Calculated properties

| Crystal | Symmetry | Case | Method | Remark | Isotropic ⁹¹Zr hyperfine coupling a [MHz] |
|---|---|---|---|---|---|
| HfO₄Zr | Pc | Y-W pair (Y_Hf–W_Hf), polar orthorhombic phase, Hf and Zr in alternate (001) planes, charge 0, spin 1/2, about C1 symmetry, nucleus: Zr with 7 O at 2.03 to 2.27 Å, 3.49 Å from the atom with the most spin | DD-PBE0 on HSE06 geometries | hardly checked against measurements for such a metal; the isotropic part is numerically unsure by about 3 MHz; the isotropic part lacks core polarization | -8.03 |
| monoclinic ZrO2 | P21/c | Ga on Zr's site next to N on O's site, charge -1, spin 1/2, on the O site with 3 Zr at a mean 2.09 Å, about C1 symmetry, nucleus: Zr with 6 O at 2.04 to 2.27 Å and 1 N at 2.20 Å, 2.2 Å from the atom with the most spin | DD-PBE0 on HSE06 geometries | this charge is never the stable one; the isotropic part is numerically unsure by about 3 MHz; the isotropic part lacks core polarization | 14.9 |